Computed values

- chalcopyrite lithium selenogallate: DFT (PBEsol) direction-averaged hole mass m_h (harmonic mean) 0.429 m0
- ULi4O5 [I4/m, tetragonal]: r2SCAN+D4 (remark: doubtful) direction-averaged hole mass m_h (harmonic mean) 4.128 m0